* Cs3RbK2Sb2 [P3m1, no. 156], (11-20) surface, d_slab = 9.2 Å: DFT-PBEsol electron affinity χ 2.42 eV